Simulation summary

compound  system  functional  remark  energy of the transition state relative to the gas-phase reactant [eV]
reaction Ru(cymene)(tmm)* → Ru(tmm)* + cymene* on Ru(0001) precovered with 7.5 NH per nm²  1.59 nm² cell, cymene: p-cymene, tmm: trimethylenemethane  RPBE//rev-vdW-DF2  the layer has a lower arrangement that the search missed; the path may rise further; only an estimate, as no saddle converged  1.11
the reaction Mo((CH3)3CN)2Cl2* → Mo((CH3)3CN)Cl2* + (CH3)3CN* on Mo(110) precovered with 11.4 Si per nm²  1.75 nm² cell  rev-vdW-DF2  this method missed its lab check on clean surfaces' barriers; the barrier may be too high, as the path starts above the reactants' lowest state; the surface itself rearranges  -1.66